First-principles data

At the optB88-vdW//rev-vdW-DF2 level, the reaction Rh(CH2CHCHCH2)(Cp)* → Rh(Cp)* + CH2CHCHCH2* on Rh(211) precovered with 7.3 CO per nm² (supercell area of 1.78 nm²) (remark: the same calculation in rev-vdW-DF2 missed its lab check on clean surfaces' barriers; the saddle has no imaginary mode on a rigid slab; a lower path may have been missed) shows an ETS − EIS, with the adsorbed reactant as initial state of 0.16 eV and an ETS relative to the gas-phase reactant of -3.03 eV.
According to RPBE//rev-vdW-DF2, the dissociation of adsorbed COOH into adsorbed COH and O on Ir(100) has an ETS − EIS, with the adsorbed reactant as initial state of 1.00 eV.